DFT results

[ωB97X-D3(BJ)] homogeneous gas reaction in which Pt(CH3)2(CO) oxidatively adds SiH2Cl2 to afford Pt(SiH2Cl)(CH3)2Cl(CO): activation entropy at 298 K and 1 bar (from separated reactants, singlet path) = -191.2 J/(mol K), zero-point contribution to the activation enthalpy (from separated reactants, singlet path) = 6.3 kJ/mol
[ωB97X-D3(BJ)] gas-phase protolysis Nb((CH3)3CN)(N(CH3)2)3 + (CH3)2NNH2 → Nb(CH3N(CH3)NH)((CH3)3CN)(N(CH3)2)2 + HN(CH3)2: activation entropy at 298 K and 1 bar (from separated reactants, singlet path) = -211.7 J/(mol K), zero-point contribution to the activation enthalpy (from separated reactants, singlet path) = -2.6 kJ/mol
[ωB97X-D3(BJ)] gas-phase formation of GaHF2 and SiF(CH3)3 from GaF3 and SiH(CH3)3 via ligand exchange: activation entropy at 298 K and 1 bar (from separated reactants, singlet path) = -162.5 J/(mol K), zero-point contribution to the activation enthalpy (from separated reactants, singlet path) = 2.9 kJ/mol
[ωB97X-D3(BJ)] gas-phase reaction Rh(NH2)2F4 + NH3 → Rh(NH2)3F3 + HF (remark: spin-contaminated): activation entropy at 298 K and 1 bar (from separated reactants, doublet path) = -160.0 J/(mol K), zero-point contribution to the activation enthalpy (from separated reactants, doublet path) = 4.3 kJ/mol
[ωB97X-D3(BJ)] gas-phase abstraction from the scandium complex Sc(N(CH3)2)3 by NH2, yielding Sc(CH3NCH2)(N(CH3)2)2 and NH3: activation entropy at 298 K and 1 bar (from separated reactants, doublet path) = -144.5 J/(mol K), zero-point contribution to the activation enthalpy (from separated reactants, doublet path) = 0.7 kJ/mol
[ωB97X-D3(BJ)] gas-phase reaction IrCl3 + HCOOH → Ir(HCOO)Cl2 + HCl: activation entropy at 298 K and 1 bar (from separated reactants, triplet path) = -174.9 J/(mol K), zero-point contribution to the activation enthalpy (from separated reactants, triplet path) = -6.2 kJ/mol
[ωB97X-D3(BJ)] gas-phase abstraction from Al(CH3)2Cl by NH2 to form Al(CH2)(CH3)Cl and NH3: activation entropy at 298 K and 1 bar (from separated reactants, doublet path) = -157.7 J/(mol K), zero-point contribution to the activation enthalpy (from separated reactants, doublet path) = 3.5 kJ/mol
[ωB97X-D3(BJ)] gas-phase Ir(acac)(cod) + HCOOH → Ir(HCOO)(cod) + Hacac, Hacac: acetylacetone (enol), acac: acetylacetonate, cod: 1,5-cyclooctadiene: activation entropy at 298 K and 1 bar (from separated reactants, singlet path) = -174.2 J/(mol K), zero-point contribution to the activation enthalpy (from separated reactants, singlet path) = -7.5 kJ/mol
[ωB97X-D3(BJ)] gas-phase formation of TaH2(CH3O)3 and SiH3OCH3 from TaH(CH3O)4 and SiH4 via ligand exchange: activation entropy at 298 K and 1 bar (from separated reactants, singlet path) = -159.5 J/(mol K), zero-point contribution to the activation enthalpy (from separated reactants, singlet path) = 12.5 kJ/mol
[ωB97X-D3(BJ)] gas-phase reaction In(CH3)F2 + HF → InF3 + CH4: activation entropy at 298 K and 1 bar (from separated reactants, singlet path) = -144.0 J/(mol K), zero-point contribution to the activation enthalpy (from separated reactants, singlet path) = -2.8 kJ/mol
[ωB97X-D3(BJ)] vapor-phase protolysis SiH3N(CH3)2 + CH3SH -> SiH2(N(CH3)2)(SCH3) + H2: activation entropy at 298 K and 1 bar (from separated reactants, singlet path) = -170.5 J/(mol K), zero-point contribution to the activation enthalpy (from separated reactants, singlet path) = -2.0 kJ/mol